Simulation summary

compound  space group  case  functional  remark  γ_surf [J/m2]
rhombohedral AlCu2Ca  R-3m, #166  (11-20) surface plane, thickness t = 12.6 Å  vdW-DF-C09  doubtful: it includes the strain energy of another functional's geometry  1.53
tetragonal La2AsTe  P4/mmm, #123  (110) surface plane, thickness t = 6.3 Å  MACE-MPA-0 (machine-learned potential)  -  0.46
tetragonal Fr5HF4  I4/m, #87  (110) surface plane, thickness t = 13.7 Å  r²SCAN  -  0.21
Y5Zn  P4/mmm  (101) surface, 10.2 Å film  r²SCAN  doubtful: it includes the strain energy of another functional's geometry  1.21
hexagonal RuTiP  P-62m, #189  (10-10) surface plane, thickness t = 5.4 Å  PBEsol  -  2.67
tetragonal SrS3 (strontium trisulfide)  P-42_1m, #113  (100) surface plane, thickness t = 16.6 Å  r²SCAN  -  0.42
trigonal HfGa2CdO6  P-3m1, #164  (10-10) surface plane, thickness t = 11.9 Å  LDA  doubtful: it includes the strain energy of another functional's geometry  0.85
tetragonal CuAg9  P4/m, #83  (101) surface plane, thickness t = 6.8 Å  HSE12  doubtful: it includes the strain energy of another functional's geometry  0.96
tetragonal Rh2BaGe2  I4/mmm, #139  (101) surface plane, thickness t = 7.9 Å  PET-OMAD-S (machine-learned potential)  -  1.15
rhombohedral Au3BaSi  R3m, #160  (11-20) surface plane, thickness t = 10.1 Å  PET-OMAD-S (machine-learned potential)  doubtful: the cells may differ in a second way, such as a distortion that only some of them made, so their differences needn't come from the stated change  0.77
LaAg3Sb2  P-3m1  (10-10) surface, 8.0 Å film  PBEsol+D3  doubtful: it includes the strain energy of another functional's geometry  1.35
monoclinic CuRbTe3  C2/c, #15  (001) surface plane, thickness t = 7.7 Å  PET-OMAD-S (machine-learned potential)  -  0.17
orthorhombic ordered InP0.4Sb0.6  Immm, #71  (010) surface plane, thickness t = 11.5 Å  HSE06  doubtful: it includes the strain energy of another functional's geometry  0.18
YAg8  I4/mmm  (110) surface, 18.6 Å film  r²SCAN  -  0.94
orthorhombic ordered Zr0.5Ti0.5AsTe  Imm2, #44  (100) surface plane, thickness t = 5.4 Å  TM  doubtful: it includes the strain energy of another functional's geometry  1.13
YScN2  I41/amd  (110) surface, 6.6 Å film  AM05  doubtful: it includes the strain energy of another functional's geometry  2.17
monoclinic Cd2PbSe3  C2/c, #15  (010) surface plane, thickness t = 18.5 Å  MACE-MPA-0 (machine-learned potential)  -  0.20
tetragonal MoZr2Mg  P4/mmm, #123  (110) surface plane, thickness t = 4.8 Å  mBEEF  doubtful: it includes the strain energy of another functional's geometry  1.53
WN2  P6422  (10-11) surface, 11.9 Å film  MACE-MPA-0 (machine-learned potential)  -  1.28
orthorhombic CdMg2S3  Fdd2, #43  (010) surface plane, thickness t = 6.0 Å  PBEsol  -  0.57
BaBe2N2  I4/mcm  (101) surface, 9.3 Å film  r²SCAN  -  0.99
PtPd2Cu  Cmcm  (001) surface, 3.8 Å film  EAM (force field)  -  1.97
orthorhombic ordered In0.5Al0.5As0.5Sb0.5  Pmmn, #59  (100) surface plane, thickness t = 12.5 Å  HSE06  doubtful: it includes the strain energy of another functional's geometry  0.29
tetragonal NiMo4Ta5  P4/mmm, #123  (101) surface plane, thickness t = 9.4 Å  r2SCAN+rVV10  -  3.65